{"compound": "trigonal BaSr2Bi2", "space_group": "P-3m1, #164", "method": "GLLB-SC", "average electron effective mass [m_0]": 0.14}
{"compound": "tetragonal Li2Au2TiS4", "space_group": "I-42m, #121", "method": "DFT (r2SCAN)", "average electron effective mass [m_0]": 0.53}
{"compound": "BaSF6", "space_group": "C2", "method": "WC", "average electron effective mass [m_0]": 2.42}
{"compound": "trigonal Mg2SeI2", "space_group": "P-3m1, #164", "method": "DFT (LDA)", "average electron effective mass [m_0]": 0.37}